Ba2Sr7 in P-3m1, neutral Ba interstitial, 36-atom cell, Ba-rich by r2SCAN+rVV10 (remark: doubtful: it includes the strain energy of another functional's geometry) -> E_form 1.20 eV
EuRu2P2 in I4/mmm, No. 139, neutral interstitial B (B_i), 25-atom supercell, referenced to the pure elements by PET-OMat-S (machine-learned potential) -> E_form 1.67 eV
CaPdO3 in Cmcm, neutral O vacancy (4-fold site), 30-atom cell, from the pure elements by SevenNet-0 (machine-learned potential) -> E_form 1.43 eV
HfPd6Al in P4/mmm, No. 123, neutral vacant Pd site (Va_Pd) (next to 2 Al, 2 Hf and 8 Pd), 32-atom supercell, referenced to the pure elements by DFT-PBEsol -> E_form 2.04 eV
Sn5S4Se6 in P3m1, No. 156, neutral vacant Se site (Va_Se) (site 2 of 6), 45-atom supercell, referenced to the pure elements by r2SCAN+D3(BJ) -> E_form 1.58 eV
Ni6AuAg3In2 in P3m1, neutral Ag vacancy (site 2 of 3), 36-atom cell, from the pure elements by hybrid DFT (HSE06) (remark: doubtful: it includes the strain energy of another functional's geometry) -> E_form 1.27 eV
Ba2Ru3O10 in P-1, No. 2, neutral interstitial H (H_i), 30-atom supercell, referenced to the pure elements by r2SCAN-L (remark: doubtful: it includes the strain energy of another functional's geometry) -> E_form -1.89 eV
Pb6S2Se3Te in P-3m1, No. 164, neutral vacant Se site (Va_Se) (site 1 of 2), 48-atom supercell, referenced to the pure elements by DFT (LDA) (remark: doubtful: it includes the strain energy of another functional's geometry) -> E_form 2.36 eV